DFT results

Calculations on Pd-site Au (site 1 of 4) in Ag2Pd9Nb (P4/mmm) (substitution level 1/18) with r2SCAN meta-GGA yield a mean density of states in a window of roughly ±0.4 eV centred on E_F of 0.747 states/eV per atom.
With r2SCAN+SOC, we obtain for Au substituting for Cu (site 2 of 3) in Ca2MgCu4Ga3 (C222) (1 in 12) a mean density of states in a window of roughly ±0.4 eV centred on E_F of 0.441 states/eV per atom.
With r2SCAN meta-GGA, we obtain for a neutral Hf interstitial in BaHf4S8 (R-3m) (26-atom cell) a mean density of states in a window of roughly ±0.4 eV centred on E_F of 0.335 states/eV per atom.
With DFT (PBEsol), we obtain for the neutral H interstitial in Al2Nb2Ti (P4/mbm) (supercell of 30 atoms) a mean density of states in a window of roughly ±0.4 eV centred on E_F of 0.688 states/eV per atom.
With rev-vdW-DF2, we obtain for a neutral Ru vacancy (next to 3 Pd, 2 Pt, 3 Ru and 5 Si) in Ru3PtPd2Si3 (Pm) (36-atom cell) a mean density of states in a window of roughly ±0.4 eV centred on E_F of 0.660 states/eV per atom.
With WC, we obtain for Hg-site Mg in Hg2Rh (P4/mmm) (substitution level 1/16) a mean density of states in a window of roughly ±0.4 eV centred on E_F of 0.404 states/eV per atom.
With HISS, we obtain for Zr2TaWC4 (P2/m) a mean density of states in a window of roughly ±0.4 eV centred on E_F of 0.234 states/eV per atom.
Calculations on NbTa4Ge3 (I4/mcm) with HSE06 hybrid DFT yield a mean density of states in a window of roughly ±0.4 eV centred on E_F of 0.396 states/eV per atom.
Calculations on In substituting for Al in HfFePtAl (F-43m) (1 in 8) with DFT (PBEsol) yield a mean density of states in a window of roughly ±0.4 eV centred on E_F of 0.523 states/eV per atom, an electron spin polarization in an energy window around E_F of 35.39 %, a total spin moment per cell of 7.96 Bohr magnetons and a maximum local spin moment of 1.183 Bohr magnetons.
Calculations on Al-site Sn in Al2Ag3Au8 (Cmmm) (substitution level 1/4) with r2SCAN+SOC yield a mean density of states in a window of roughly ±0.4 eV centred on E_F of 0.314 states/eV per atom.
With HSE06 hybrid DFT, we obtain for Y8CSe3S4 (R-3m) a mean density of states in a window of roughly ±0.4 eV centred on E_F of 0.293 states/eV per atom.
Calculations on a neutral native Au interstitial in ZnAg7Au3 (P3) (supercell of 33 atoms) with r2SCAN+SOC (remark: doubtful) yield a mean density of states in a window of roughly ±0.4 eV centred on E_F of 0.245 states/eV per atom.
Calculations on Hf3Zr3Ga2O2 (Cm) with r2SCAN meta-GGA yield a mean density of states in a window of roughly ±0.4 eV centred on E_F of 0.496 states/eV per atom and an alloy formation enthalpy from the Cmcm parent compounds Zr3GaO and Hf3GaO of 3.868 meV/atom.
With v2-sregTM, we obtain for Se substituting for N in TaMoN (P4/nmm) (1 in 8) a mean density of states in a window of roughly ±0.4 eV centred on E_F of 0.281 states/eV per atom.
Calculations on SnSc3CN (P-3m1) with DFT (PBEsol) (remark: doubtful) yield a mean density of states in a window of roughly ±0.4 eV centred on E_F of 0.344 states/eV per atom.
Calculations on the neutral Ga vacancy (site 3 of 6) in Ga6NAs4Sb (Cm) (supercell of 36 atoms) with HSE06 hybrid DFT yield a mean density of states in a window of roughly ±0.4 eV centred on E_F of 0.092 states/eV per atom.
With AM05, we obtain for La-site Mg in rhombohedral CuLaO3 (doped with 12.5% magnesium) (remark: doubtful) a mean density of states in a window of roughly ±0.4 eV centred on E_F of 0.281 states/eV per atom.
With DFT (PBEsol), we obtain for Zr-site Hf (site 2 of 3) in TiZr7N8 (P4/mmm) (substitution level 1/14) a mean density of states in a window of roughly ±0.4 eV centred on E_F of 0.332 states/eV per atom.
With vdW-DF3-opt2, we obtain for Zr5Ru6Al (C2/m) a mean density of states in a window of roughly ±0.4 eV centred on E_F of 0.305 states/eV per atom.
With r2SCAN meta-GGA, we obtain for FeMnCaSi2 (I-4m2) a mean density of states in a window of roughly ±0.4 eV centred on E_F of 0.470 states/eV per atom, an electron spin polarization in an energy window around E_F of -14.92 % and a maximum local spin moment of 2.713 Bohr magnetons.
With DFT (PBEsol), we obtain for V4SiSe8 (F-43m) a mean density of states in a window of roughly ±0.4 eV centred on E_F of 0.499 states/eV per atom, an electron spin polarization in an energy window around E_F of -7.07 % and a maximum local spin moment of 0.933 Bohr magnetons.
Calculations on a neutral Al-on-Hf antisite defect in AlHf2N MAX phase (supercell of 32 atoms) with OFR2 yield a mean density of states in a window of roughly ±0.4 eV centred on E_F of 0.334 states/eV per atom.
With GFN1-xTB (tight binding), we obtain for a neutral Si-on-Ge antisite defect (site 2 of 5) in Ge5Si4C (Imm2) (supercell of 50 atoms) a mean density of states in a window of roughly ±0.4 eV centred on E_F of 0.100 states/eV per atom.
Calculations on Cu6Y2Ca (P6/mmm) with OFR2 yield a mean density of states in a window of roughly ±0.4 eV centred on E_F of 0.579 states/eV per atom.